Simulation summary

O-site F dopant in amorphous InGaZnO (In/Ga/Zn = 5/1/6)
functional: HSE06
remark: a learned potential made the glass; not checked against measurements; the sites that gave a value needn't be typical
standard deviation over sites of the reaction energy of filling the O vacancy (from ½F2, charge +2 when empty and +1 when filled, Fermi level at the conduction band minimum): 0.41 eV

O-site F in amorphous In-Ga mixed oxide ([In]:[Ga] = 2:1)
functional: HSE06 (relaxed in HSE06)
remark: a learned potential made the glass; not checked against measurements; the sites that gave a value needn't be typical
standard deviation over sites of the reaction energy of filling the O vacancy (from ½F2, charge 0 when empty and +1 when filled, Fermi level at the conduction band minimum): 0.24 eV
standard deviation over sites of the reaction energy of filling the O vacancy (from ½F2, charge +2 when empty and +1 when filled, Fermi level at the conduction band minimum): 0.40 eV